First-principles data

| compound | case | functional | remark | log10 of the fractional coverage of physisorbed or chemisorbed intact molecules in equilibrium with the gas at 250 °C, not counting reactions |
|---|---|---|---|---|
| clean Co(0001) surface | tetrakis(dimethylamido)hafnium adsorbed on a full inhibitor layer of 3-hexyne (bound by hexyne → C6H9* + ½ H2; 3.4 per nm²), less one molecule per cell,, supercell area 1.47 nm², p_gas = 10 Pa | transition-state theory on rev-vdW-DF2//r2SCAN+rVV10 | not checked against measurements; with estimated vibrations | -9.3 |
| clean Cu(111) surface | (cyclopentadienyl)tris(dimethylamido)hafnium adsorbed on a full inhibitor layer of CF3COOH (bound by CF3COOH → C2O2F3* + ½ H2; 6.1 per nm²), supercell area 1.48 nm², p_gas = 10 Pa | transition-state theory on rev-vdW-DF2//r2SCAN+rVV10 | not checked against measurements; the adsorbed precursor is ionized, so this holds only at about one per cell; with estimated vibrations | -6.6 |